DFT results

Within LDA, a Sc6In2O(111) slab (Fm-3m, cubic) (15.4 Å film) (remark: doubtful: it includes the strain energy of another functional's geometry) is found to have a specific surface energy of 1.5 J/m².
Within r²SCAN, the (001) surface of MgZr2N3 (Pnma) (4.8 Å film) is found to have a specific surface energy of 2.9 J/m².
Within mBEEF, the (100) surface of Ta8W (I4/mmm) (19.6 Å film) (remark: doubtful: it includes the strain energy of another functional's geometry) is found to have a specific surface energy of 2.5 J/m².
a V4Mo5(100) slab (I4/mmm, tetragonal) (9.1 Å film) was studied in r²SCAN, where its specific surface energy equals 3.5 J/m².
Within HSE06, a Hf2ZrNi(110) slab (P4/mmm, tetragonal) (8.9 Å film) (remark: doubtful: it includes the strain energy of another functional's geometry) is found to have a specific surface energy of 1.6 J/m².
Within HSE06, an ordered Ga0.6Al0.4As(100) slab (I-4m2, tetragonal) (4.0 Å film) is found to have a specific surface energy of 0.6 J/m².
Within PBEsol, a Sc3RhCo2Ge3(010) slab (Amm2, orthorhombic) (22.1 Å film) is found to have a specific surface energy of 2.2 J/m².
The (110) surface of TiNb (P4/nmm) (4.6 Å film) was studied in PBEsol, where its specific surface energy equals 2.0 J/m².
a europium dihydride(010) slab (Pnma, orthorhombic) (5.4 Å film) was studied in r²SCAN (remark: doubtful: it includes the strain energy of another functional's geometry), where its specific surface energy equals 0.8 J/m².
Within MS1, a Zr2N(001) slab (I4_1/amd, tetragonal) (9.5 Å film) (remark: doubtful: it includes the strain energy of another functional's geometry) is found to have a specific surface energy of 1.7 J/m².
Within r²SCAN+D3(BJ)-ATM, a Ba2ThCu2Se5(010) slab (C2/m, monoclinic) (8.4 Å film) is found to have a specific surface energy of 0.8 J/m².
Within HSE06, a Hf3WC4(010) slab (C2/m, monoclinic) (8.0 Å film) (remark: doubtful: it includes the strain energy of another functional's geometry) is found to have a specific surface energy of 3.4 J/m².
Within HSE06, a TiNi4P2(001) slab (P4_2/mnm, tetragonal) (5.3 Å film) (remark: doubtful: it includes the strain energy of another functional's geometry) is found to have a specific surface energy of 2.1 J/m².
a NbW3Mo6(010) slab (P2_1/m, monoclinic) (6.7 Å film) was studied in r²SCAN, where its specific surface energy equals 3.2 J/m².
Within PET-OMat-S (machine-learned potential), a Hf2AlB6(10-10) slab (P6/mmm, hexagonal) (13.9 Å film) is found to have a specific surface energy of 3.0 J/m².
a TiTaWAl(110) slab (P4mm, tetragonal) (4.6 Å film) was studied in optB88-vdW (remark: doubtful: it includes the strain energy of another functional's geometry), where its specific surface energy equals 2.3 J/m².
a K2NaSbO4(100) slab (I-4, tetragonal) (15.3 Å film) was studied in HISS+SOC (remark: doubtful: it includes the strain energy of another functional's geometry), where its specific surface energy equals 0.3 J/m².
an In2Al2BAs5(11-20) slab (R3m, rhombohedral) (4.0 Å film) was studied in HSE06 (remark: doubtful: it includes the strain energy of another functional's geometry), where its specific surface energy equals 0.4 J/m².
Within PET-OMat-S (machine-learned potential), the (100) surface of YMnVSi2 (I-4m2) (7.6 Å film) is found to have a specific surface energy of 1.9 J/m².
Within WC, the (110) surface of Pt5Cu (C2/m) (5.3 Å film) (remark: doubtful: it includes the strain energy of another functional's geometry) is found to have a specific surface energy of 2.4 J/m².
Within r²SCAN+D4, the (010) surface of Cd2ZnS3 (Pmn21) (12.1 Å film) is found to have a specific surface energy of 0.6 J/m².
a TiMo2(110) slab (I4/mmm, tetragonal) (4.4 Å film) was studied in r²SCAN, where its specific surface energy equals 2.7 J/m².
Within PET-MAD-S 1.6 (machine-learned potential), the (110) surface of SrCa2Au (P4mm) (5.3 Å film) is found to have a specific surface energy of 0.5 J/m².
a Sc5Pd4Au(101) slab (P4/mmm, tetragonal) (12.8 Å film) was studied in r²SCAN+SOC (remark: doubtful: it includes the strain energy of another functional's geometry), where its specific surface energy equals 1.7 J/m².
The (010) surface of PdAu2Sn4 (C2/m) (6.3 Å film) was studied in r²SCAN, where its specific surface energy equals 0.8 J/m².
a Ni2Cu(001) slab (C2/c, monoclinic) (6.1 Å film) was studied in HSEsol (remark: doubtful: it includes the strain energy of another functional's geometry), where its specific surface energy equals 1.5 J/m².
The (101) surface of Sc5IrPt4 (P4/mmm) (12.8 Å film) was studied in HSE06 (remark: doubtful: it includes the strain energy of another functional's geometry), where its specific surface energy equals 1.9 J/m².
Within r²SCAN, a LaIr2SnSb(100) slab (P4/nmm, tetragonal) (6.6 Å film) (remark: doubtful: the cell's symmetry or starting geometry may have kept it from a lower structure) is found to have a specific surface energy of 1.2 J/m².
Within HSEsol, a VPt8(110) slab (I4/mmm, tetragonal) (11.7 Å film) (remark: doubtful: it includes the strain energy of another functional's geometry) is found to have a specific surface energy of 2.1 J/m².
Within r²SCAN, a V2Ni13(100) slab (P-1, triclinic) (8.5 Å film) is found to have a specific surface energy of 2.8 J/m².
Within MACE-MPA-0 (machine-learned potential), a manganese mononitride(100) slab (I4/m, tetragonal) (11.1 Å film) is found to have a specific surface energy of 0.7 J/m².
a Hf3RhCo2(110) slab (P4/mmm, tetragonal) (8.9 Å film) was studied in HSE06 (remark: doubtful: it includes the strain energy of another functional's geometry), where its specific surface energy equals 2.1 J/m².